When an ultrathin sheet of titanium tin platinum selenide (TiSn2Pt2Se10) (C2/m, #12) (2L) is calculated with HSE06+D3(BJ), the CBM depth below vacuum is 5.26 eV.
When AgAuCsRbSSe (P1, #1) is calculated with r²SCAN0 (remark: doubtful: the cells may differ in a second way, such as a distortion that only some of them made, so their differences needn't come from the stated change), the theoretical VBM–CBM gap is 3.50 eV.
We ran PBEsol on Al3Au2Hf2RhZr(010) surface (Amm2, #38) (5.8 Å thick) and found that its electron work function is 3.71 eV.
We ran rMS-RPBEl on Co3Ge2MoSi2 (P1, #1) (remark: doubtful: it includes the strain energy of another functional's geometry) and found that its heat of formation is -0.25 eV per atom.
When ordered Hg0.75Zn0.25S(010) surface (Cm, #8) (6.1 Å thick) is calculated with HISS+SOC, the ionization potential is 6.54 eV.
When an ultrathin sheet of ordered HfS1.5Te0.5 (C2/m, #12) (4L) is calculated with HSE06+D3, the cleavage energy Ecl is 0.27 J/m2.
We ran PBEsol on CTe2Y4 (C2/m, #12) (remark: without LO-TO splitting) and found that its highest phonon wavenumber at q = 0 (without LO–TO splitting) is 427 cm-1.
When a (0001) film of Pt3Zn2 (about 11 Å thick ({111} on the underlying cubic axes), with Ir for the outermost Pt) is calculated with sX-LDA (remark: doubtful), the electron work function is 5.89 eV.
We ran r2SCAN on neutral antisite Se on the S sublattice (Se_S) (site 1 of 3) in Cd6S5Se (R3, #146) (24-atom cell, chemical potentials of the pure elements) and found that its E_f is 0.15 eV.
When the (11-20) facet of YScPd2Ga2 intermetallic (P-3m1, #164) (4.4 Å thick) is calculated with vdW-DF3-opt1, the electron work function is 4.27 eV.
We ran PBEsol on a neutral Sc-on-Y antisite (site 1 of 3) in Y3Sc4InN8 (Cm) (32-atom cell, from the pure elements) and found that its E_f is -0.45 eV.
When stillwellite-type BO5PSr is calculated with MACE-MPA-0 (machine-learned potential), the heat of formation is -2.86 eV per atom.
When SrMgPd2Ga (I-4m2) is calculated with PBEsol, the lowest Γ-point phonon frequency excluding acoustic modes (imaginary reported as negative) is 97.66 cm-1.
When a neutral Cu-site vacancy (V_Cu) in Ti5MoCu2 intermetallic (I4/mmm, #139) (simulation box of 32 atoms) is calculated with HISS, the density of electronic states g(E) within roughly 0.4 eV on either side of the Fermi level is 0.876 states/eV per atom.
When Hf6CoIn2 intermetallic (P-62m, #189) is calculated with r2SCAN, the density of electronic states g(E) within roughly 0.4 eV on either side of the Fermi level is 0.923 states/eV per atom.
When Pb2SSnTe2(11-20) surface (P3m1, #156) (4.4 Å thick) is calculated with PBEsol, the ionization potential is 4.76 eV.
We ran rev-vdW-DF2 on an ultrathin sheet of tungsten rhenium sulfide (WReS4) (Cm, #8) (2L) and found that its density of electronic states g(E) within roughly 0.2 eV on either side of the Fermi level is 0.473 states/eV per atom.
When Pb8SeSTe6 (P-1) is calculated with r2SCAN, the heat of formation is -0.54 eV per atom.
When a neutral Te-site vacancy (V_Te) (site 1 of 3) in ordered PbSe0.375Te0.625 (P2/m, #10) (simulation box of 32 atoms) is calculated with rev-vdW-DF2, the theoretical E_LUMO − E_HOMO is 0.000 eV.
We ran r2SCAN on Cu3NiSe2Te2 (Cmm2, #35) and found that its bulk modulus B is 31 GPa.
When a Cd dopant on a Na site (Cd_Na) in ordered Cs1.5Na1.5As (R-3m, #166) (sublattice concentration 1/12) is calculated with HSE06 (remark: doubtful), the net spin magnetic moment per cell is 1 μ_B.
When an ultrathin sheet of niobium telluride (NbTe3) (Cmcm, #63) (2L) is calculated with r2SCAN, the electron work function is 4.99 eV.
When rubidium magnesium rhodium chloride (RbMgRhCl6) (P312, #149) is calculated with PBEsol, the theoretical minimum direct band gap is 1.949 eV.
When a B dopant on a Si site (B_Si) (site 1 of 6) in C4Ge3Si6Sn (P1, #1) (sublattice concentration 1/18) is calculated with LDA, the density of electronic states g(E) within roughly 0.4 eV on either side of the Fermi level is 0.124 states/eV per atom.